Simulation summary

| Compound | Space group | System | Functional | Result |
|---|---|---|---|---|
| MgF2 | Pa-3 | at 600 K | DFT-r2SCAN | frequency at 50% cumulative lattice thermal conductivity 142 cm-1; frequency at 90% cumulative lattice thermal conductivity 371 cm-1 |
| CuBiP2Se6 | R-3, #148 | - | r2SCAN+rVV10 | E_hull 5 meV atom⁻¹; crystal binding energy relative to isolated atoms 3.22 eV atom⁻¹; density 5.33 g cm⁻³; heat of formation with spin-orbit effects included -0.196 eV atom⁻¹ |
| GeSb4Te6S | P-3m1, #164 | - | r2SCAN+rVV10 | square root of the per-axis mean-square displacement (MSD) of Ge at 298 K 0.132 Å; square root of the per-axis mean-square displacement (MSD) of Sb at 298 K 0.127 Å; square root of the per-axis mean-square displacement (MSD) of Te at 298 K 0.106 Å; square root of the per-axis mean-square displacement (MSD) of S at 298 K 0.141 Å |
| Y4GeTe4 | C2/m | - | r2SCAN+rVV10 | average self-force constant of Y 104 N/m; average self-force constant of Ge 113 N/m; average self-force constant of Te 88 N/m |